Computed values

At the r2SCAN level, an In atom (neighbours O at 2.04, 2.09, 2.10, 2.11 and 2.26 Å; nearest metal Zn at 2.85 Å; 6.44 Å from the defect) at an O vacancy holding one H (charge 0; as H on metal; the missing O was bonded to 2 Ga and 2 Zn; nearest metals Ga at 1.7 Å, Zn at 2.5 Å, Ga at 2.9 Å, In at 3.3 Å and Zn at 3.5 Å) in amorphous InGaZnO4 of low density (5.24 g/cm³) (remark: not checked against measurements; a learned potential made the glass; this method's Ga and In couplings were 30 to 70% too small in two measured radicals; the isotropic part lacks core polarization; this form is never the stable one in HSE06) shows an a_iso(¹¹⁵In) of 62.5 MHz, a ¹¹⁵In HFCC (smallest-magnitude principal component) of 58.7 MHz, a ¹¹⁵In HFCC (intermediate-magnitude principal component) of 59.8 MHz and a largest-magnitude principal value of the ¹¹⁵In hyperfine tensor of 69.1 MHz.